Simulation summary

PBEsol on r2SCAN+rVV10 geometries run on free-standing (111) slab of polar orthorhombic (Pca21) ZrO2 with 3 cation layers, polar axis c, bare (remark: not checked against measurements) finished: E_rel of the parent crystal (reference: bulk monoclinic P21/c) = 52.3 meV per cation, E_vac at the face with positive polarisation charge referenced to E_vac at the face with negative polarisation charge = -0.71 eV